Computed values

ScCrI6 (P-31m); r2SCAN+U+rVV10; ab-plane hole mass 1.2 m0; hole effective mass along the c axis 1.5 m0
C₇H₁₆N₂O (P2₁2₁2); r2SCAN+rVV10; effective mass of holes in the a direction 12 m0; effective hole mass parallel to b 14 m0
PbVO₃Cl (Pnma); r2SCAN+rVV10; hole effective mass along the c axis 2.3 m0; effective mass of holes in the a direction 3.3 m0; effective hole mass parallel to b 3.5 m0
C10H8Br2Cl2CuN2 (P21/c); r2SCAN+rVV10; effective hole mass parallel to b 14 m0
RbNiSbF6 (P3); r2SCAN+U; ab-plane hole mass 4.3 m0; hole effective mass along the c axis 36 m0
C₄H₁₂N₁₄O₂ (P2₁/c); r2SCAN+rVV10; effective mass of holes in the a direction 10 m0
Tl2HfSb2O6 (C2/m); r2SCAN+rVV10; effective hole mass parallel to b 0.37 m0; effective hole mass along a direction tilted 8° from the normal to the a–b plane 0.46 m0; hole eff. mass (8° from a) 3.6 m0
CsRbCo₂Br₈ (P1̄); r2SCAN+U+rVV10; m*h (13° off [11̄1]) 3.6 m0; m*h (23° off [011]) 9.0 m0; m*h (24° off [110]) 11 m0
LiI₂Br (P1); r2SCAN+rVV10; m*h (5° off [110]) 0.99 m0; m*h (5° off [11̄0]) 1.2 m0
Rb2Li3I5 (C2/m); r2SCAN+rVV10; hole effective mass at 10° from the c axis 0.61 m0; effective hole mass parallel to b 3.2 m0; effective hole mass along a direction tilted 10° from the normal to the b–c plane 4.2 m0
Ba₂CdCl₆ (P2₁/c); r2SCAN+rVV10; hole effective mass at 14° from the c axis 3.8 m0; effective hole mass along a direction tilted 14° from the normal to the b–c plane 9.8 m0; effective hole mass parallel to b 10 m0
PaS₂Cl (Cmcm); r2SCAN+rVV10; hole effective mass along the c axis 0.20 m0; effective mass of holes in the a direction 0.50 m0; effective hole mass parallel to b 2.6 m0
FrFe2Te3 (Cmcm); r2SCAN+rVV10; hole effective mass along the c axis 0.98 m0; effective mass of holes in the a direction 1.2 m0; effective hole mass parallel to b 1.9 m0
Zn₄AsNCl₂ (I4̄); r2SCAN; ab-plane hole mass 1.0 m0; hole effective mass along the c axis 1.1 m0
AgTaO2(SeO3) (Pbcm); r2SCAN; effective mass of holes in the a direction 1.8 m0; hole effective mass along the c axis 15 m0
C11H12O2S2 (P21); r2SCAN+rVV10; effective hole mass parallel to b 2.5 m0; effective mass of holes in the a direction 32 m0
Mg2FeTeO6 (P1); r2SCAN+U; hole effective mass at 15° from the normal to the ac plane 30 m0
Fr₂K₄Zn₂O₅ (C2/m); r2SCAN; m*h (7° off [101̄]) 16 m0
Rb2TlNpBr6 (P21/c); r2SCAN+rVV10; effective mass of holes in the a direction 12 m0; effective hole mass parallel to b 19 m0
Ce₄CmO₁₀ (I4/mmm); r2SCAN; ab-plane hole mass 1.2 m0
FrCu3O2 (P-3m1); r2SCAN; ab-plane hole mass 0.81 m0; hole effective mass along the c axis 17 m0
Tb₂ErN₃ (P3̄m1); r2SCAN; ab-plane hole mass 0.46 m0; hole effective mass along the c axis 0.48 m0
sodium cyanamide (C2/m); r2SCAN; effective hole mass parallel to b 2.8 m0; effective hole mass along a direction tilted 16° from the normal to the b–c plane 3.5 m0; hole effective mass at 16° from the c axis 4.7 m0
ZnO (P63mc); r2SCAN; ab-plane hole mass 2.0 m0; hole effective mass along the c axis 2.7 m0; vs lab value: ZnO (wurtzite, P63mc): hole mass 0.59 m_e (in the basal plane, B valence band), hole mass 0.59 m_e (along c, 300 K)